Simulation summary

| formula | symmetry | system | functional | remark | result |
|---|---|---|---|---|---|
| Ta3Mo | Fm-3m | (110) surface, 9.2 Å film | r2SCAN | - | surface energy 2.6 J/m² |
| Ba3SrAs | R-3m, #166 | La-for-Ba substitution, 1 out of 21 | PBEsol | - | substitution energy 0.3 eV |
| TaCo2Al | Fm-3m, #225 | W-for-Ta substitution, 1 out of 8 | r2SCAN | - | length of lattice vector a 5.915 Å; ⟨d⟩ from the doped site to its 8 NNs 2.534 Å; change in average atomic volume -0.353 % |
| Hf2Fe2Zn | P4/mbm, #127 | neutral Hf vacancy, supercell size: 30 atoms | r2SCAN | - | mean outward NN displacement Δr around the defect -0.235 Å; maximum displacement of a host atom from its unrelaxed position 2.517 Å |
| Zr2IrPtSi2(100) surface | Pmn2_1, #31 | film 7.8 angstroms in thickness | r2SCAN | - | ⟨dNN⟩ 2.495 Å; extent of the slab's atomic coordinates along the surface normal 6.305 Å; shortest interatomic distance 2.327 Å |
| ScAgF4 | P21/c | (110) surface, 9.7 Å film | r2SCAN+D3(BJ) | - | electron affinity χ 4.0 eV |
| B20 PtAl | P213 | Mg substituting for Al, 1 in 16 | AM05 | doubtful: it includes the strain energy of another functional's geometry | substitution energy 0.9 eV |
| FrNa2P | Pmmn, #59 | neutral P vacancy, supercell size: 32 atoms | HSE06 | - | calculated largest eigenvalue gap in the neighborhood of the Fermi level 0.619 eV; calculated HOMO-LUMO energy gap ΔEHL 0.000 eV |
| CsScUSe5 | Cmcm | neutral Se vacancy (5-fold site), 32-atom cell, from the pure elements | r2SCAN | doubtful: it includes the strain energy of another functional's geometry | formation energy 0.2 eV |
| TiVMo2O10 | P4, #75 | - | SCAN | - | largest single-site spin moment (m_max) 0.948 μB |
| InGaAl4P6 | P3m1, #156 | neutral P vacancy (site 6 of 6), relative to the pure elements, supercell of 36 atoms | HSE06 | doubtful: it includes the strain energy of another functional's geometry | formation energy 4.4 eV |
| Ru2ZnAl3 | P4/mmm, #123 | Mg-for-Zn substitution, 1 out of 4 | r2SCAN+SOC | - | substitution energy 0.4 eV |
| full-Heusler Co2FeAl | - | In-for-Fe substitution, 1 out of 8 | PBEsol+DMFT | - | largest screened d-shell local moment in the paramagnetic phase 2.590 μB; largest equal-time local magnetic moment of any d shell 2.797 μB |
| TaIr3Al2 | P4/mmm | Ga substituting for Al, 1 in 8 | HSE06 | - | electronic density of states near the Fermi level (within about 0.4 eV) 0.254 states/eV per atom |
| chalcopyrite CuAlS2 | - | Pt-for-Al substitution, 1 out of 8 | TM | doubtful: the moment doesn't fit the electron count, so bands are partly filled on this k-mesh | net spin magnetic moment per cell 1.663 μB; largest single-site spin moment (m_max) 0.522 μB |
| HfZr4Se7Te3 | P3m1 | Cl substituting for Se (site 7 of 7), 1 in 21 | r2SCAN+D3(BJ) | - | length of lattice vector a 3.820 Å; lattice constant c 32.01 Å; ⟨d⟩ from the doped site to its 3 NNs 2.753 Å; change in average atomic volume -0.266 % |
| Mg4La2AuAg | Amm2 | - | HSE12s | - | electronic density of states near the Fermi level (within about 0.4 eV) 0.532 states/eV per atom |
| Fe6GaSi | P4/mmm, #123 | - | EV93 | - | electronic density of states near the Fermi level (within about 0.4 eV) 0.814 states/eV per atom; spin polarisation near the Fermi level -24.64 %; largest single-site spin moment (m_max) 2.539 μB |
| MgScPt | P31m, #157 | Ag-for-Mg substitution, 1 out of 9 | SevenNet-l3i5 (machine-learned potential) | doubtful: it relaxed to a cell whose proportions differ from the given one's by over 8% | substitution energy 0.4 eV |
| CoCuAl | P21/m | (100) surface, 11.5 Å film | LDA | - | workfunction 4.4 eV |
| IrRhCo2(100) surface | I-4m2, #119 | film 7.2 angstroms in thickness | HSE06 | doubtful: it includes the strain energy of another functional's geometry | surface energy 1.8 J/m² |
| SrCaGaSi | Amm2, #38 | - | HISS | - | electronic density of states near the Fermi level (within about 0.4 eV) 0.258 states/eV per atom |
| BaLa8Ir4(110) surface | C2/m, #12 | film 4.1 angstroms in thickness | HSE06 | doubtful: it includes the strain energy of another functional's geometry | surface energy 0.8 J/m² |
| Ir7NiSn2Ge2 | Cm, #8 | - | LDA | - | electronic density of states near the Fermi level (within about 0.4 eV) 0.688 states/eV per atom |